First-principles data

Q: What does r²SCAN+rVV10 give for the reaction Ti-O + H2O → Ti-OH + H-O of one molecule with one Ti-O bond in vitreous SrTiO3 (at one 1.87 Å bond picked as typical, with the attacked Ti bonded to 4 O, and the leaving O to 2 Ti and 2 Sr at angles of 89°, 91° and 136° to the bond, with the molecule beside it, before it reacts) (remark: a learned potential made the glass; other bonds change too)?
A: The internuclear distance r between the attacked titanium and the leaving oxygen is 1.90 angstrom, the d(Ti–O) between the attacked atom and the O from the molecule is 3.20 angstrom, the distance between the O of the molecule and the transferred H is 0.99 angstrom and the distance between the leaving O and the transferred H is 1.68 angstrom.

Q: What does r²SCAN+rVV10 give for the reaction N-H* + Zr(NEtMe)4 → N-Zr(NEtMe)3* + HNEtMe (first ligand exchange) on β-Si3N4(0001) surface with 6.0 NH2/nm² and 6.0 NH/nm² (in-plane supercell area 1.50 nm²) (remark: not checked against measurements; includes a rearrangement after desorption)?
A: The product desorption energy is -0.05 eV.